{"formula": "Ba2ZnWO6", "sg": "No. 225", "case": "+1.2% uniaxial strain along [110]", "xc": "DFT-PBEsol", "lowest ω_opt(Γ) (< 0 if imaginary) [1/cm]": 92.20, "average high-frequency dielectric constant": 4.991, "mean long-wavelength refractive index": 2.234}
{"formula": "alpha-Ga2O3", "sg": "No. 167", "xc": "DFT-PBEsol", "lowest ω_opt(Γ) (< 0 if imaginary) [1/cm]": 150.9}